DFT results

Task: estimate the PET-MAD-S 1.6 (machine-learned potential) result for sodium lithium tin bromide (NaLiSn2Br6) (space group R3, No. 146) (using the NaLiSn2Cl6 cell parameters).
Answer: min. optical phonon freq. at Γ (imag. as negative) 44.98 cm-1

Q: What does rev-vdW-DF2 give for AlGaInBAs4 (space group I-4, No. 82)?
A: The electron band mass is 0.05 m₀.